DFT results

Calculations on Ti2VMoSi4 (space group Pmm2) with r2SCAN meta-GGA yield a density ρ of 5.152 g cm⁻³, an average nearest-neighbor distance of 2.567 Å, an a-axis lattice constant of 2.937 Å, a unit-cell parameter b of 7.989 Å, a unit-cell edge length c of 4.877 Å and an average V-site bond length (12 nearest neighbors) of 2.707 Å.